Task: estimate the HSE06+D3(BJ)//r²SCAN+rVV10 result for a single Zn adatom on clean AlN(10-10) (no chemical reaction with the support) (remark: the same calculation in r2SCAN+rVV10 missed its lab check).
Answer: binding energy against the free atom (positive if bound) 1.04 eV

Q: What does ωB97M-V//ωB97X-D3(BJ) give for Br atom elimination from GaH2Br upon gas-phase electron capture to leave the GaH2⁻ anion (remark: not checked against measurements)?
A: The thermochemical threshold energy at 0 K is 2.71 eV.

Q: What does DD-r²SCAN give for P on Si's site next to a vacancy of C in 3C-SiC (space group F-43m) (in its lowest form at each charge) (remark: not checked against measurements)?
A: The relaxation volume (charge +1, Fermi level at the valence band top) is -2.1 Å³, the relaxation volume (charge +1, Fermi level at the conduction band bottom) is -2.4 Å³, the slope of the formation energy with tensile biaxial strain in the (001) plane (charge +1, Fermi level at the valence band top) is 41 meV/%, the slope of the formation energy with tensile strain under uniaxial stress along [110] (charge +1, Fermi level at the valence band top, minimum over orientations) is -64 meV/% and the slope of the formation energy with tensile strain under uniaxial stress along [110] (charge +1, Fermi level at the valence band top, maximum over orientations) is 108 meV/%.

Task: estimate the HSE06 on r²SCAN geometries result for a Ga atom (bonded to 4 O; 3.32 Å from the defect) at an O vacancy (charge +2; the missing O was bonded to 3 In; nearest metals In at 2.2 Å, In at 2.3 Å, In at 2.6 Å, Ga at 3.3 Å and Zn at 3.7 Å) in low-density a-InGaZnO4 model with ρ = 4.75 g·cm⁻³ (remark: such values missed their lab check; a learned potential made the glass; includes a lasting rearrangement of the glass).
Answer: quadrupole coupling C_Q of ⁷¹Ga -10.4 MHz

Q: What does RPBE on rescaled r²SCAN geometries give for a free-standing [2-1-10] nanowire (d = 0.63 nm) of osmium (Os) (space group P6_3/mmc) (6 atoms per unit cell) (remark: not checked against measurements)?
A: The excess energy over the bulk crystal (0 K) is 1.866 eV/atom and the excess energy per nominal surface area (0 K) is 3.27 J/m².

Task: estimate the LAK on r²SCAN geometries result for an O atom (bonded to 4 In; 2.76 Å from the defect) at an O vacancy (charge 0; the missing O was bonded to 4 In; nearest metals In at 1.6 Å, In at 1.8 Å, In at 2.4 Å, In at 2.5 Å and In at 3.7 Å) in amorphous In2O3 (remark: such values missed their lab check; a learned potential made the glass).
Answer: quadrupole coupling C_Q of ¹⁷O 1.63 MHz

Q: What does ωB97M-V//ωB97X-D3(BJ) give for the gas-phase dissociation Nb(NtBu)(OH)3⁺ → Nb(OH)3 + NtBu⁺ (rearranged) (remark: not checked against measurements; a ground state's spin is unsure)?
A: The dissociation energy at 0 K is 3.18 eV.

Task: estimate the DFT (r2SCAN) result for an O atom (bonded to 4 Zn at 1.93 to 2.27 Å) in a-Ga-Zn-O (cation ratio Ga:Zn = 1:2) (quenched structure 1, no defects) (remark: such values missed their lab check; a learned potential made the glass).
Answer: quadrupole coupling C_Q of ¹⁷O 5.02 MHz and field-gradient asymmetry η 0.28

Q: What does r²SCAN-D4//PBE0-D3(BJ) give for the gas-phase reaction GeBr4 + NH3 → GeBr3(NH2) + HBr (remark: not checked against measurements)?
A: The reaction enthalpy at 298 K is 49.9 kJ/mol.

Q: What does DFT (r2SCAN) give for a near-interface Ge dangling bond backed by three Ge, HfO2 on Ge(001) (0.7 Å into the Ge from interface 2, the lower (001) face of Ge against HfO2, total charge +1, reaction: Ge-H + H on an anion → bare Ge + H2) (remark: one path at one site in one model; the end was held apart, and is no minimum; the H2 is bound to the site; not checked against measurements)?
A: The reaction energy (final less initial state) is 2.24 eV.

Task: estimate the a collision-limit estimate on ωB97M-V//PBE0-D3(BJ) result for the gas-phase reaction InI3 → InI2 + I (remark: not checked against measurements).
Answer: log10 of an upper bound on the high-pressure rate constant in s⁻¹ (200 °C) -9.1, log10 of an upper bound on the high-pressure rate constant in s⁻¹ (300 °C) -4.4 and log10 of an upper bound on the high-pressure rate constant in s⁻¹ (400 °C) -1.2

Q: What does harmonic transition-state theory on optB88-vdW//rev-vdW-DF2 give for splitting of CHCHCCCHC* into co-products CHCHC* and CCHC* on the (211) face of iridium (remark: the same calculation in rev-vdW-DF2 missed its lab check on barriers)?
A: The log10 of the forward rate constant in s⁻¹ (200 °C) is -1.0, the log10 of the forward rate constant in s⁻¹ (300 °C) is 1.5, the log10 of the forward rate constant in s⁻¹ (400 °C) is 3.2 and the log10 of the backward rate constant in s⁻¹ (300 °C, per site at unit coverages) is -1.9.